| Compound | Space group | Method | Remark | Result |
|---|---|---|---|---|
| K3Ag2CdBr9 | P-3m1 | r²SCAN+rVV10 | - | formation energy from the elements -1.10 eV atom⁻¹ |
| Ba5RhBi2 | Pbam | HSE06 | - | calculated E_gap 0.00 eV |
| BaSrPtAu | P3m1 | r2SCAN | - | mean Ba Bader volume 29.1 Å^3; mean Sr Bader volume 22.4 Å^3; mean Pt Bader volume 35.6 Å^3; mean Au Bader volume 36.0 Å^3 |
| Sr2AgZn6Al | C2/m | r2SCAN | - | R at λ = 450 nm 63 %; R at λ = 550 nm 66 %; R at λ = 633 nm 67 %; R at λ = 650 nm 67 % |
| Cs2CePmS4 | P2/m | r²SCAN+rVV10 shifted to the HSE06 gap | - | refractive index n for 589 nm light polarised normal to (001) 2.02; index of refraction along b at a wavelength of 589 nm 2.10; RI at 589 nm (along a) 2.10 |
| CsI5 | Cmcm | r²SCAN+rVV10 | - | formation energy from the elements -0.61 eV atom⁻¹ |
| Hf2TiPt9 | P4/mmm | r2SCAN | - | CIE L* 81; colour parameter a* 0.00; CIE 1976 b* coordinate 0.00; CIELAB chroma C* 0.00 |
| Mg2NiCl6 | C2/m | HSE06 | - | calculated E_gap 4.49 eV |
| LaO2 | P-1 | r2SCAN | - | 24 component of the elastic stiffness tensor in Voigt notation -11.9 GPa; 25 component of the elastic stiffness tensor in Voigt notation -3.4 GPa; 26 component of the elastic stiffness tensor in Voigt notation 15.4 GPa; 34 component of the elastic stiffness tensor in Voigt notation -0.1 GPa; 35 component of the elastic stiffness tensor in Voigt notation -13.0 GPa; 36 component of the elastic stiffness tensor in Voigt notation 10.6 GPa |
| Tl3PrPm2Te6 | C2/m | r²SCAN+rVV10 | 4f levels left out | calculated smallest direct gap 1.49 eV; calculated fundamental gap including spin–orbit effects 0.60 eV; calculated smallest direct gap including spin–orbit coupling (SOC) 1.32 eV |
| Zr4Mn2In5 | P2/m | r2SCAN | - | modulus of elasticity in shear 52.5 GPa; E-modulus 131 GPa; Poisson coefficient 0.25; crystallographic density Dx 7.48 g/cm3; bulk modulus of elasticity 86.7 GPa; Ranganathan–Ostoja-Starzewski anisotropy index 0.33 |
| V5Ni4P4 | I4/m | r2SCAN | - | plasma energy ħω_p 2.31 eV; rms Fermi velocity ⟨v_F²⟩^(1/2) 2.01 ×10⁵ m/s; ρ·λ 19.4 ×10⁻¹⁶ Ω m²; ħω_p,min 2.30 eV; maximum plasma frequency 2.34 eV; electrical resistivity times electron mean free path (ρ·λ) for transport along the best axis 18.6 ×10⁻¹⁶ Ω m² |
| MnRh12Ir3 | P4/mmm | r2SCAN | - | number of electrons in occupied 3d states per Mn atom 5.5; DOS-weighted average of E − EF over occupied Mn 3d states -2.92 eV; number of electrons in occupied 4d states per Rh atom 8.2; DOS-weighted average of E − EF over occupied Rh 4d states -3.17 eV; number of electrons in occupied 5d states per Ir atom 7.8; DOS-weighted average of E − EF over occupied Ir 5d states -3.59 eV |
| Ba2AgSi3 | Fddd | r2SCAN | - | 11 component of the elastic stiffness tensor in Voigt notation 125 GPa; 12 component of the elastic stiffness tensor in Voigt notation 27.7 GPa; 13 component of the elastic stiffness tensor in Voigt notation 26.3 GPa; 22 component of the elastic stiffness tensor in Voigt notation 125 GPa; 23 component of the elastic stiffness tensor in Voigt notation 26.1 GPa; 33 component of the elastic stiffness tensor in Voigt notation 90.2 GPa |
| CePd2Zn3 | P6/mmm | r2SCAN | - | number of electrons in occupied 3d states per Zn atom 10; DOS-weighted average of E − EF over occupied Zn 3d states -7.41 eV |
| Na2OsO5 | Cc | r2SCAN | - | calculated smallest direct gap including spin–orbit coupling (SOC) 1.80 eV |